{"formula": "wurtzite GaN with Y on 33.3% of the cation sites", "case": "(0001) film at -1% biaxial strain, one quasi-random Ga32Y16N48 cell, uniform polarization reversal through the layered hexagonal structure", "xc": "r2SCAN", "remark": "the same calculation in r2SCAN+rVV10 missed its lab check; real films switch at far lower fields", "intrinsic coercive field for forward switching, from the steepest slope of the energy path [MV/cm]": 30.8, "Ec (intrinsic, max. path slope, backward) [MV/cm]": 31.4}
{"formula": "one Br atom on free-standing monolayer h-BN with a divacancy", "xc": "r²SCAN+rVV10", "remark": "barely checked against measurements", "atomic binding energy at the strongest binding site (free-atom reference, exothermic positive) [eV]": 3.75, "energy relative to ½ Br2 (at its deepest site) [eV]": -2.60, "energy relative to an adatom on the pristine sheet (at its deepest site) [eV]": -3.23}
{"formula": "O2(ad) on an Ir(111) slab preloaded with 1.2 C5H4Et groups per nm²", "case": "1.61 nm² surface supercell", "xc": "rev-vdW-DF2", "d_min(O–Ir), adsorbate O to surface Ir [Å]": 1.98, "oxygen–oxygen bond length in the adsorbate [Å]": 1.44}
{"formula": "amorphous indium-gallium oxide (1:5 In:Ga)", "case": "O atom (bonded to 2 In and 2 Ga; 3.28 Å from the defect) at an O vacancy holding one H (charge +1; as H on metal; the missing O was bonded to 1 In and 3 Ga; nearest metals Ga at 2.0 Å, In at 2.3 Å, Ga at 2.4 Å, Ga at 2.9 Å and In at 3.6 Å)", "xc": "LAK on r²SCAN geometries", "remark": "such values missed their lab check; a learned potential made the glass", "¹⁷O NMR quadrupolar coupling parameter C_Q [MHz]": 3.54}
{"formula": "atomic O adsorbed on Ni-terminated δ-Ni2Si(100) (axes b < a < c)", "xc": "rev-vdW-DF2", "remark": "this method missed its lab check", "formation energy with H2O(g) and H2(g) as reference states [eV]": -0.27}
{"formula": "wurtzite zinc oxide", "sg": "P63mc, No. 186", "case": "ruthenium replacing zinc (Ru(Zn)), charge +3, spin 1/2, about Cs symmetry, nucleus: Ru with 5 O at 1.77 to 2.08 Å, part of the defect and with the most spin", "xc": "DD-PBE0 on HSE06 geometries", "remark": "transition-metal guests' couplings missed their lab check; the orbital term is left out, and may be large", "¹⁰¹Ru isotropic hyperfine constant [MHz]": 68.9, "b(¹⁰¹Ru) [A∥ = a + 2b] [MHz]": 33.2}
{"formula": "thermal ALD of Ru on Ru(0001) using Ru(dmbd)(CO)3 and (CH3)2NNH2", "case": "doses: 10 Pa for 2 s then 100 Pa for 10 s, with 5 s purges, dmbd: 2,3-dimethylbutadiene", "xc": "a mean-field microkinetic model on r²SCAN+rVV10//rev-vdW-DF2 (worse than guessing on published processes)", "remark": "this model missed its lab check; the model has no sink for the precursor's carbon, so any that stays limits growth; no growth of Ru, with solid C favoured; that may be false, as this functional puts deposition too far uphill", "net Ru atom uptake per ALD cycle at 100 °C [atoms/nm²]": 0.00, "net Ru atom uptake per ALD cycle at 200 °C [atoms/nm²]": 0.00, "net Ru atom uptake per ALD cycle at 300 °C [atoms/nm²]": 0.00}
{"formula": "amorphous SiO2 surface bearing 4.1 OH groups per nm²", "case": "reaction O-H* + MoO2Cl2 → O-MoO2Cl* + HCl at a full inhibitor layer of acetylacetone (enol) (bound by Hacac → C5H7O2* + H*; 0.7 per nm²), cell footprint 1.45 nm², gas pressure set to 10 Pa", "xc": "transition-state theory on rev-vdW-DF2//r²SCAN+rVV10", "remark": "not checked against measurements; one patch of a glass that a learned potential made; the slab has a lower form; with estimated vibrations", "log10(net TOF / s⁻¹) at 250 °C, without competing reactions": 0.3, "log10(net TOF / s⁻¹) at 400 °C, without competing reactions": 0.2, "log10(net TOF / s⁻¹) at 550 °C, without competing reactions": 0.1}